## θ-TaN(0001) surface with NH at full coverage in place of the next N layer, (dimethylamino)trimethylsilane adsorbed, lateral cell area: 0.89 nm²
r²SCAN+rVV10 results
remark: a structure isn't fully relaxed
nearest-neighbor distance from the molecule's N to surface H: 2.22 Å
net Bader charge of the adsorbed molecule: 0.00 e

## a-HfO₂ (6.7 OH/nm²), tetrakis(dimethylamido)hafnium adsorbed on a full inhibitor layer of (dimethylamino)dimethyl(3,3,3-trifluoropropyl)silane (bound by SiMe2(C2H4CF3)(NMe2) + H* → SiC5H10F3* + C2H7N; 1.7 per nm²), less one molecule per cell,, lateral cell area: 1.19 nm²
r²SCAN+rVV10 results
remark: one patch of a glass that a learned potential made
nearest-neighbor distance from the molecule's N to surface H: 1.73 Å
height of the precursor Hf atom above the topmost heavy atom of the undisturbed layer: -1.6 Å
net Bader charge of the adsorbed molecule: 0.11 e